Simulation summary

bare ruthenium(0001), reaction Ru(EtCp)(dmpd) → C14H19Ru* + H* (by C-H scission; Ru(EtCp)(dmpd) = (2,4-dimethylpentadienyl)(ethylcyclopentadienyl)ruthenium) at a full inhibitor layer of trimethoxy(propyl)silane (bound by Si(nPr)(OMe)3 → SiC6H15O3* + ½ H2; 1.9 per nm²), 1.57 nm² cell, gas at 10 Pa; transition-state theory on r2SCAN+rVV10 (remark: not checked against measurements; a product has no bond to the surface, and might desorb; an unconfirmed saddle; assumes that the H is carried off; with estimated vibrations); log10(net TOF / s⁻¹) at 150 °C, without competing reactions -12.9; log10(net TOF / s⁻¹) at 250 °C, without competing reactions -10.7; log10(net TOF / s⁻¹) at 350 °C, without competing reactions -9.1
α-cristobalite SiO2(101) with 4.9 Q3 silanols (single Si-OH) per nm², reaction O-SiH2(NEt2)* + H2O → O-SiH2(OH)* + HNEt2 (co-reactant's ligand exchange; following O-H* + SiH2(NEt2)2 → O-SiH2(NEt2)* + HNEt2; the grafted Si is bonded to one O of the surface), 1.63 nm² cell; r2SCAN+rVV10 (remark: this method missed its lab check on barriers; the saddle covers only part of the step); activation barrier relative to the adsorbed state 0.51 eV; ETS relative to separated reactants -0.19 eV; energy barrier of the reverse surface reaction, from adsorbed products 0.94 eV; maximum uphill energy along the full pathway through desorption, from any state to any later one 0.88 eV
β-Si3N4(0001) surface with 6.0 NH2 and 6.0 NH groups per nm², Si atom (in C4H12NSi; bonded to 2 H and N, and to N of the surface) of the adsorbed product of the step N-H* + SiH2(NEt2)2 → N-SiH2(NEt2)* + HNEt2, coverage 0.67 per nm²; PBEsol ΔSCF on r2SCAN+rVV10 geometries (remark: its lab check passed, but had no case like this; the product may have lower forms); Si 2p3/2 binding energy (referenced to the vacuum level of the adsorbate-free surface, calibrated to one measured line) 104.93 eV; ΔEB(Si 2p3/2) relative to the substrate line 0.38 eV
Ge, substitutional rhenium atom, net spin 1 μB at charge 0 and 0 μB at charge -1; HISS (remark: such values missed their lab check); vertical emission energy for radiative electron capture at charge state 0 0.68 eV; vertical defect-to-conduction-band transition energy, initial charge -1 0.79 eV; vertical transition energy for radiative hole capture, initial charge state -1 0.27 eV; vertical optical transition energy for hole ionization at q = 0 0.38 eV
a free-standing (101) film of 5 cation layers cut from tetragonal (P42/nmc) Hf0.5Zr0.5O2, indexed on a 3.6 × 3.6 × 5.2 Å cell, Hf and Zr in alternate planes, with 4 HF taken up on each face per 45 Å² cell; r2SCAN+rVV10 (remark: not checked against measurements; it may have no barrier to the lower form; only metastable); surface stress component parallel to the 7.16 Å lattice vector (positive = tensile) -2.76 N/m; surface stress τ transverse to the 7.16 Å unit-cell edge (τ > 0 tensile) 0.30 N/m; surface shear stress magnitude along the 7.16 Å cell vector 0.16 N/m
bare Si(100) p(2×2) surface with tilted dimers, C atom (in C6H16NSi; bonded to H, 2 C and N; one of 2 alike) of reacted SiH3(NiPr2) (split into C6H16NSi (on Si) and H (on Si)), coverage 0.85 per nm²; PBEsol ΔSCF on r2SCAN+rVV10 geometries (remark: not checked against measurements; other products may be lower); core-level C 1s binding-energy shift (relative to C bonded to H, N and 2 C in gaseous SiH3(NiPr2)) -0.19 eV
Y2Pt (space group Pnma), r2SCAN structure, axes b < a < c; LAK; ⟨vF⟩ 2.70 ×10⁵ m/s
Σ93 (825)[11-2] symmetric tilt grain boundary in fcc Al; DFT (PBEsol) (remark: the same calculation in r2SCAN missed its lab check); grain boundary formation energy 0.525 J m-2
the reaction Ni(acac)* + O* → Ni(CH3C(O)CHC(CH2)O)* + OH* on Ni(111), acac: acetylacetonate; harmonic transition-state theory on r2SCAN+rVV10//rev-vdW-DF2 (remark: the same calculation in rev-vdW-DF2 missed its lab check on barriers; the barrier may be too low, as DFT didn't follow the whole path); log10 of the forward rate constant in s⁻¹ at 200 °C, per site at unit coverages 6.4; log10 of the forward rate constant in s⁻¹ at 300 °C, per site at unit coverages 7.3; log10 of the forward rate constant in s⁻¹ at 400 °C, per site at unit coverages 8.0; log10 of the reverse rate coefficient in s⁻¹ per surface site at 300 °C, for unit coverages of the reacting species 4.5
clean (111) surface of iridium, surface Ir atom (bonded to 9 Ir, and to Mo of the adsorbate; level with the adsorbate-free surface's top heavy atom; one of 2 alike) beside reacted Mo(CO)6 (split into C4MoO4 (on Ir) and 2 × CO (on Ir)), coverage 0.98 per nm²; r2SCAN+rVV10 (remark: other products may be lower); smallest bonded Ir–Ir distance 2.68 Å; upper end of the Ir–Ir bond-length range 2.75 Å; Ir–Mo bond length to the adsorbate 2.85 Å
unsupported (011) nanosheet comprising 8 cationic layers of m-HfO2 (P21/c), with 1 × (O replaced by 2 Cl) on each face per 37 Å² cell; r2SCAN on r2SCAN+rVV10 geometries (remark: not checked against measurements); surface energy (mean of both faces, relative to the crystal and free HCl and H2O at 0 K) 0.56 J m-2; relative energy (references: monoclinic P21/c bulk, free HCl and free H2O, 0 K) 163.7 meV per cation; reaction energy relative to the bare film per O replaced by 2 Cl, consuming HCl and releasing H2O (negative if favorable) -2.766 eV; absolute vacuum-level difference between the two surfaces 0.00 eV
BI3* on Mo(321); detailed balance with unit sticking on r2SCAN+rVV10//rev-vdW-DF2 (remark: the same calculation in rev-vdW-DF2 missed its lab check on binding energies; an adsorbate has partly split; some starts fell apart, so it may be short-lived); log10 of the desorption rate constant in s⁻¹ at 200 °C -12.0; log10 of the desorption rate constant in s⁻¹ at 300 °C -7.2; log10 of the desorption rate constant in s⁻¹ at 400 °C -3.8
bare tungsten(110), reaction MoCp2H2 → MoH(C5H5)2* + H* (MoCp2H2 = bis(cyclopentadienyl)dihydridomolybdenum), 1.13 nm² cell; rev-vdW-DF2//r2SCAN+rVV10 (remark: r2SCAN+rVV10 missed its lab check on barriers); ETS relative to the separated reactants -4.47 eV
low-density amorphous InGaZnO4 (5.24 g/cm³), Ga atom (bonded to 4 O; 3.27 Å from the defect) at interstitial H (charge +1; as a hydroxyl; nearest metals Ga at 2.4 Å, Zn at 2.4 Å, In at 3.1 Å, Ga at 3.3 Å and Ga at 3.3 Å); LAK on r2SCAN geometries (remark: such values missed their lab check; a learned potential made the glass); ⁷¹Ga quadrupole coupling constant (C_Q) -18.5 MHz
free pair of neutral potassium and tellurium atoms, lowest electronic state found, head-on collision, by centre-of-mass energy; scalar-relativistic ωB97M-V (remark: not checked against measurements); minimum internuclear distance at a collision energy of 1000 eV 0.603 Å; minimum internuclear distance at a collision energy of 3000 eV 0.4091 Å
unsupported ultrathin film of alpha-phase Al2O3 (corundum, R-3c) consisting of 7 cation layers parallel to (0001), indexed on a 4.8 × 4.8 × 13.0 Å cell, 2×2 cell, bare; r2SCAN+rVV10 (remark: this method missed its lab check); cation interlayer relaxation Δd_1,2 vs. bulk (counted from the surface inward, top and bottom averaged) -20.5 %; cation interlayer relaxation Δd_2,3 vs. bulk (counted from the surface inward, top and bottom averaged) 3.2 %; cation interlayer relaxation Δd_3,4 vs. bulk (counted from the surface inward, top and bottom averaged) 0.4 %
3-hexyne adsorbed on TiN(111), with a full layer of O in the places of the next N, coverage 0.68 per nm², intact; r2SCAN+rVV10 (remark: an idealized termination; a bond of the surface opens); net atoms-in-molecules (Bader) charge on the adsorbate 0.15 e; adsorbate-induced work function change -1.58 eV
electron-induced loss of a singly charged chlorine cation from gas-phase MoCl2(CO) leaving neutral MoCl(CO) and 2 free electrons; B2GP-PLYP-D3(BJ)//ωB97X-D3(BJ) (remark: not checked against measurements; a ground state's spin is unsure); Eth (thermochemical, 0 K) 16.44 eV
additional F atom in a-WN, in one cell, at the highest saddle of the easiest endless path, with nearby atoms W 1.94, N 2.13, W 2.35 Å away; DFT (r2SCAN) (remark: a learned potential made the glass; no mode is imaginary here, as the unstable one also moves the host); F vibrational frequency (frozen host, lowest of three modes) 163 cm-1; F vibrational frequency (host atoms fixed, middle of three modes) 233 cm-1; fluorine vibrational wavenumber in the fixed host (highest of three modes) 636 cm-1
perovskite phase of CdHfO3, stress-free, space group R3c, pseudocubic axes a ≤ b ≤ c; PBEsol on r2SCAN+rVV10 geometries (remark: not checked against measurements); site-averaged aa component of the O Born effective charge tensor -2.71 e; mean Born charge of oxygen in the b direction -2.71 e; average Born effective charge of O along the c axis -2.71 e
CuAl2 (space group I4/mcm), interstitial H, most stable site, H next to 2 Al; DFT (r2SCAN); partial charge on hydrogen from Bader analysis -0.90 e; Bader atomic volume of hydrogen 7.6 Å3
gaseous [Hf(NH2)4]2; PBE0-D3(BJ); shortest Hf-N distance, centre to ligand 2.045 Å; max. Hf-N bond length (central atom to ligand) 2.483 Å; q_IAO of the central Hf 1.51 e; Bader charge of the central Hf atom 2.58 e; distance between the two central atoms 3.207 Å
bare hexagonal La2O3(0001) surface, O atom (in C2H3O2; bonded to C, and to 2 La of the surface; one of 2 alike) of reacted acetic acid (split into C2H3O2 (on La) and H (on O)), coverage 0.83 per nm²; HSE06 ΔSCF on r2SCAN+rVV10 geometries (remark: its lab check passed, but had no case like this; other products may be lower; a little less sure, as it converged slowly); O 1s binding energy (referenced to the vacuum level of the adsorbate-free surface, calibrated to one measured line) 536.31 eV
adsorbed Ta(HBr)(NH)Br on ε-TaN(10-11) (N termination); r2SCAN+rVV10//rev-vdW-DF2 (remark: the same calculation in rev-vdW-DF2 missed its lab check); ΔEf [Ta(s), HBr(g), NH3(g), H2(g) reference] -4.08 eV
a-WO3 surface (4.1 OH nm⁻²) representing the native oxide of tungsten, reaction O-H* + MoCl5 → O-MoCl4* + HCl at a full inhibitor layer of butanethiol (bound by BuSH + OH* → C4H9S* + H2O; 4.1 per nm²), less one molecule per cell,, 1.46 nm² cell; HSE06-D3(BJ)//r2SCAN+rVV10 (remark: not checked against measurements; a structure isn't fully relaxed; one patch of a glass that a learned potential made); ΔEr for non-interacting reactants going to non-interacting products -0.23 eV
3C-SiC (space group F-43m), fluorine interstitial defect, charge +1, no free-carrier scattering, 1e20 defects/cm³, 300 K, relaxation-time approximation; PBEsol (partly with r2SCAN force constants) + T-matrix and Boltzmann transport (remark: the same calculation in r2SCAN missed its lab check on dopants that give free carriers; the defect's scattering is probably a little low; may not be converged in the phonon mesh; from a small supercell, whose images affect the defect strongly; rough, as an atom is too loosely held to be harmonic); frequency up to which the spectral thermal conductivity integrates to 50% of κ_lat 4.0 THz; phonon MFP at 50% thermal conductivity accumulation 710 nm
β-Ga2O3 (space group C2/m), S on O's site, on the 4i site with 3 Ga neighbours at a mean 1.91 Å; DD-RSH-CAM (remark: the host's gap may be too wide); transition level ε(0/2+) measured from the VBM 2.62 eV; transition level ε(0/2+) measured down from the CBM 3.13 eV
bixbyite In2O3 (space group Ia-3), chromium at the indium position, charge 0, spin 3/2, on the In site with 6 O at a mean 2.18 Å, about S6 symmetry, nucleus: In with 6 O at 2.13 to 2.23 Å, 3.31 Å from the atom with the most spin, mean of 6 alike; hybrid DFT (HSE06); e²Qq/h of ¹¹⁵In 123 MHz; asymmetry parameter of the electric-field-gradient (EFG) tensor 0.81; N↑ − N↓ in the atom's Voronoi cell 0.005 electrons; spin-up minus spin-down s occupation in the atom's PAW sphere 0.004 electrons; PAW-sphere p spin population of the atom 0.002 electrons
reaction IrH(PF3)4(g) + 1/2 Si2H6(g) → IrSi(s) + 4 PF3(g) + 2 H2(g); ωB97M-V with measured sublimation enthalpies and rev-vdW-DF2's formation energy of the solid (remark: this method missed its lab check); enthalpy change of the reaction at 298 K 0.80 eV
gas-phase dissociative ionization e⁻ + BMe(OMe)2 → B(OMe)2 + CH3⁺ + 2 e⁻; ωB97M-V//ωB97X-D3(BJ) (remark: not checked against measurements); Eth (thermochemical, 0 K) 14.33 eV
clean Si-Co-Si trilayer-terminated CoSi2(111), surface Co atom (bonded to 7 Si, and to Si of the adsorbate; 0.5 Å below the adsorbate-free surface's top heavy atom) beside reacted SiH3Cl (split into SiH3 (on Co and Si) and Cl (on Co and Si)), coverage 0.91 per nm²; r2SCAN ΔSCF on r2SCAN+rVV10 geometries (remark: its lab check passed, but had no case like this; other products may be lower); ΔEB(Co 2p3/2) relative to the substrate line 0.32 eV; initial-state term of ΔEB(Co 2p3/2) relative to the substrate line 0.34 eV; Co 2p3/2 core-level shift from the substrate line (final-state part only) -0.02 eV
amorphous ternary oxide containing indium and zinc in a mole ratio of 5 to 1, O atom (bonded to 2 In and 1 Zn; 2.72 Å from the defect) at interstitial H (charge -1; as H on metal; nearest metals Zn at 1.6 Å, In at 1.9 Å, In at 2.9 Å, Zn at 3.1 Å and In at 3.5 Å); DFT (r2SCAN) (remark: not checked against measurements; a learned potential made the glass; usually not the lowest form at this charge; without the cell's charged background, about 0.2 eV higher per unit of positive charge; with the core hole its sign may differ); ΔEB(O 1s, initial state) with respect to the pristine-film O average -0.38 eV; initial-state O 1s core-level shift (CLS) from the same atom's binding energy in the pristine structure 0.04 eV